First-principles data

When Bi2La4Sb2Sc3Zr [#5] is calculated with GGA-PBEsol (remark: doubtful: the cell and its end members may not have kept one structure), the excess enthalpy over a mechanical mixture of I4mm La2Sc2BiSb and I4mm La2Zr2BiSb is 11.30 meV per atom.